We ran HSE06 on C5H10N7NaO2(101) surface (P-1) (outermost layer H2O, subsurface N, from the bulk band edges) and found that its electron affinity (EA) is 1.30 eV.
We ran r2SCAN on a neutral Se vacancy in Be2SeS (I-42d) (Se-rich) and found that its defect formation energy is 5.07 eV.
When a random alloy of Cu1.25Ag0.75ZnSiS4 (Pc) is calculated with HSE06, the calculated VBM–CBM gap is 2.95 eV.
We ran r2SCAN on a dilute Si solute in Zn7Ru9Sb8 (Fm-3m) (remark: it replaces Zn) and found that its dissolution enthalpy under solute-saturated conditions is -0.19 eV and its volume change ΔV is -1.6 Å³ per solute atom.
When HgCu2SiTe3Se(11-1) surface (Cm) (outermost layer a half layer of Hg, subsurface Te, from the bulk band edges) is calculated with HSE06, the electron affinity (EA) is 4.10 eV.
We ran HSE06 on interstitial H in CsLiHgTe2 (I-4m2) (remark: further charges may be stable) and found that its transition level ε(1+/1−) measured from the VBM is 1.43 eV and its transition level ε(1+/1−) measured down from the CBM is 0.08 eV.
We ran HSE06 on the (110) surface of CaTaO2N (Pmc21) (ending in O over Ta, O and Ca2ON, from the bulk band edges) and found that its electron affinity (EA) is 3.19 eV.
When Sc_{Mg}-B_{Mg} in B1 MgO is calculated with HSE06 (remark: B_Mg–Sc_Mg(-2) has rearranged away from the named sites; some electrons of B_Mg(-2) may be the host's own), the pairing energy (> 0 is attractive) for (B_{Mg}-Sc_{Mg})′′ formed from B_{Mg}′′ + Sc_{Mg}^{×} is 1.52 eV.
We ran DD-RSH-CAM on Se vacancy in Ag2In2Se3S (C2) (site 4c at 0.24 0.24 0.24) and found that its transition level ε(2+/0) measured from the VBM is 0.54 eV and its transition level ε(2+/0) measured down from the CBM is 1.00 eV.
We ran r²SCAN with HSE06 band edges on the point defect Ta_{Ti} in TiBaF6 (R-3m) (under the most favorable growth conditions for the defect) (remark: further charges may be stable) and found that its defect formation energy with E_F halfway between the VBM and CBM is -1.91 eV.
When the (110) surface of KYb(BH4)4 (C2/c) (ending in half a plane of K over 4 H) is calculated with r2SCAN, the average surface formation energy is 0.11 J/m², the filled surface-state level above E_v is 0.13 eV and the mean surface stress (f_xx + f_yy)/2 (tension positive) is -0.2 N/m.
When Sn2RbBr5(001) surface (I4/mcm) (outermost layer a half layer of Rb, subsurface 2 Br, from the bulk band edges) is calculated with r²SCAN+rVV10, the VBM depth below vacuum is 5.05 eV.
When v_{Ga}-Zn_{Ga} in GaSb-I is calculated with HSE06 (remark: the host may rearrange around Zn_Ga–v_Ga(0); shallow levels aren't counted), the highest charge state in which the defect is stable is 0 e.
When PdSrSi3(101) surface (I4mm) (outermost layer Sr, subsurface Si) is calculated with r2SCAN, the work function φ is 2.08 eV.
We ran r2SCAN on Co2CaGe2(101) surface (I4/mmm) (outermost layer Ge, subsurface Co) and found that its shift of the outer Ge atoms toward the vacuum, relative to the slab midplane is 0.12 Å.
We ran r2SCAN on Ag and Sr on each other's sites in SrAgTeF (P4/nmm) (charge: 0) (remark: ends as another defect, in which an exchanged atom lies far from the site that it was given) and found that its formation energy of a close antisite pair is 3.07 eV.